Simulation summary

We ran r²SCAN on YScIrO6 (P-31c, no. 163) (600 K) and found that its lattice thermal conductivity (a) is 3.7 W/(m K), its lattice thermal conductivity (b) is 3.7 W/(m K) and its lattice thermal conductivity (c) is 2.9 W/(m K).
We ran r2SCAN+rVV10 on LaAgGeTe3 (P21/m, no. 11) (300 K) and found that its lattice thermal conductivity (a) is 0.71 W/(m K), its lattice thermal conductivity (b) is 1.3 W/(m K) and its lattice thermal conductivity (c) is 0.82 W/(m K).
We ran r2SCAN+rVV10 on La2YScSe6 (P21/c) (at 300 K) and found that its lattice thermal conductivity is 1.4 W/(m K), its isotopically pure lattice thermal conductivity is 1.4 W/(m K), its lattice thermal conductivity in 100 nm grains is 1.1 W/(m K), its lattice thermal diffusivity is 0.94 mm²/s, its isochoric heat capacity is 1.48 MJ/(m³ K) and its heat capacity weighted anharmonic linewidth percent of frequency is 2.0.
We ran r²SCAN on KAsO2 (Pbcm, no. 57) (300 K) and found that its lattice thermal conductivity (a) is 0.77 W/(m K), its lattice thermal conductivity (b) is 1.5 W/(m K) and its lattice thermal conductivity (c) is 5.2 W/(m K).
We ran r²SCAN on TlBiP2S6 (P21, no. 4) (300 K) and found that its lattice thermal conductivity is 0.41 W/(m K), its isotopically pure lattice thermal conductivity is 0.41 W/(m K), its lattice thermal conductivity in 100 nm grains is 0.35 W/(m K), its lattice thermal diffusivity is 0.28 mm²/s, its isochoric heat capacity is 1.45 MJ/(m³ K) and its heat capacity weighted anharmonic linewidth percent of frequency is 4.9.
When columbite-type ZnV2O6 (300 K) is calculated with r²SCAN, the lattice thermal conductivity (a) is 2.8 W/(m K), the lattice thermal conductivity (b) is 2.3 W/(m K) and the lattice thermal conductivity (c) is 4.3 W/(m K).
When AuGaS2 (Cc) (at 600 K) is calculated with r²SCAN, the lattice thermal conductivity (a) is 1.7 W/(m K), the lattice thermal conductivity (b) is 0.87 W/(m K) and the lattice thermal conductivity (c) is 0.97 W/(m K).
When La2CoFeO6 (R-3) (at 300 K) is calculated with r2SCAN+U, the lattice thermal conductivity is 3.2 W/(m K), the isotopically pure lattice thermal conductivity is 3.2 W/(m K), the lattice thermal conductivity in 100 nm grains is 2.8 W/(m K), the lattice thermal diffusivity is 1.1 mm²/s, the isochoric heat capacity is 2.86 MJ/(m³ K) and the heat capacity weighted anharmonic linewidth percent of frequency is 2.9.
We ran r²SCAN on GdY3O6 (C2, no. 5) (300 K) and found that its lattice thermal conductivity (a) is 9.4 W/(m K), its lattice thermal conductivity (b) is 9.9 W/(m K) and its lattice thermal conductivity (c) is 9.7 W/(m K).
We ran r²SCAN on GdY7O12 (I212121, no. 24) (300 K) and found that its lattice thermal conductivity (a) is 11 W/(m K), its lattice thermal conductivity (b) is 10 W/(m K) and its lattice thermal conductivity (c) is 11 W/(m K).
We ran r2SCAN+rVV10 on Ag2MgP2S6 (C2/c, no. 15) (300 K) and found that its lattice thermal conductivity is 1.4 W/(m K), its isotopically pure lattice thermal conductivity is 1.4 W/(m K), its lattice thermal conductivity in 100 nm grains is 1.1 W/(m K), its lattice thermal diffusivity is 0.83 mm²/s, its isochoric heat capacity is 1.72 MJ/(m³ K) and its heat capacity weighted anharmonic linewidth percent of frequency is 6.2.
When Sr3PbNiO6 (R-3c, no. 167) (600 K) is calculated with r2SCAN+U, the lattice thermal conductivity (a) is 2.0 W/(m K), the lattice thermal conductivity (b) is 2.0 W/(m K) and the lattice thermal conductivity (c) is 3.0 W/(m K).
We ran r²SCAN on RbLaMo2O8 (P4/nnc, no. 126) (600 K) and found that its lattice thermal conductivity (a) is 1.1 W/(m K), its lattice thermal conductivity (b) is 1.1 W/(m K) and its lattice thermal conductivity (c) is 1.3 W/(m K).
We ran r2SCAN+U on ZnCoO3 (C2/c, no. 15) (600 K) and found that its lattice thermal conductivity is 5.0 W/(m K), its isotopically pure lattice thermal conductivity is 5.0 W/(m K), its lattice thermal conductivity in 100 nm grains is 3.4 W/(m K), its lattice thermal diffusivity is 1.3 mm²/s, its isochoric heat capacity is 3.79 MJ/(m³ K) and its heat capacity weighted anharmonic linewidth percent of frequency is 2.9.
We ran r²SCAN on Y2CS (R-3m, no. 166) (600 K) and found that its lattice thermal conductivity (a) is 6.1 W/(m K), its lattice thermal conductivity (b) is 6.1 W/(m K) and its lattice thermal conductivity (c) is 4.6 W/(m K).
We ran r²SCAN on Cu2Mg(PO4)2 (P1, no. 1) (300 K) and found that its lattice thermal conductivity (a) is 7.1 W/(m K), its lattice thermal conductivity (b) is 4.9 W/(m K) and its lattice thermal conductivity (c) is 6.1 W/(m K).
We ran r2SCAN+U on CrIrF6 (R-3, no. 148) (600 K) and found that its lattice thermal conductivity (a) is 7.0 W/(m K), its lattice thermal conductivity (b) is 7.0 W/(m K) and its lattice thermal conductivity (c) is 9.6 W/(m K).
We ran r²SCAN on BaGa2O3S (Imm2, no. 44) (300 K) and found that its lattice thermal conductivity (a) is 2.1 W/(m K), its lattice thermal conductivity (b) is 1.3 W/(m K) and its lattice thermal conductivity (c) is 1.7 W/(m K).
When RbKCa2Sb2 (P4mm) (at 300 K) is calculated with r2SCAN+rVV10, the lattice thermal conductivity is 1.3 W/(m K), the isotopically pure lattice thermal conductivity is 1.3 W/(m K), the lattice thermal conductivity in 100 nm grains is 1.0 W/(m K), the lattice thermal diffusivity is 1.3 mm²/s, the isochoric heat capacity is 1.02 MJ/(m³ K) and the heat capacity weighted anharmonic linewidth percent of frequency is 3.6.
We ran r²SCAN on Ag2TeO5 (Cc, no. 9) (300 K) and found that its lattice thermal conductivity is 1.5 W/(m K), its isotopically pure lattice thermal conductivity is 1.5 W/(m K), its lattice thermal conductivity in 100 nm grains is 1.3 W/(m K), its lattice thermal diffusivity is 0.61 mm²/s, its isochoric heat capacity is 2.40 MJ/(m³ K) and its heat capacity weighted anharmonic linewidth percent of frequency is 3.9.
We ran r²SCAN on γ-Ca2GeO4 (300 K) and found that its lattice thermal conductivity is 7.0 W/(m K), its isotopically pure lattice thermal conductivity is 7.2 W/(m K), its lattice thermal conductivity in 100 nm grains is 4.5 W/(m K), its lattice thermal diffusivity is 3.2 mm²/s, its isochoric heat capacity is 2.21 MJ/(m³ K) and its heat capacity weighted anharmonic linewidth percent of frequency is 1.6. In experiments on Ca2GeO4 (cunyite, Pnma), the thermal conductivity is 0.03 W/(cm K), or 3 W/(m K) (298 K, Cr4+-doped laser crystal).
We ran r²SCAN on RbAuO2 (Cmcm) (at 600 K) and found that its lattice thermal conductivity (a) is 0.44 W/(m K), its lattice thermal conductivity (b) is 0.82 W/(m K) and its lattice thermal conductivity (c) is 5.1 W/(m K).
When ScTiSbO6 (P-31c, no. 163) (600 K) is calculated with r²SCAN, the lattice thermal conductivity is 3.6 W/(m K), the isotopically pure lattice thermal conductivity is 3.6 W/(m K), the lattice thermal conductivity in 100 nm grains is 3.0 W/(m K), the lattice thermal diffusivity is 1.1 mm²/s, the isochoric heat capacity is 3.33 MJ/(m³ K) and the heat capacity weighted anharmonic linewidth percent of frequency is 4.6.
We ran r²SCAN on LaZrSbO6 (P312) (at 300 K) and found that its lattice thermal conductivity (a) is 5.7 W/(m K), its lattice thermal conductivity (b) is 5.7 W/(m K) and its lattice thermal conductivity (c) is 4.4 W/(m K).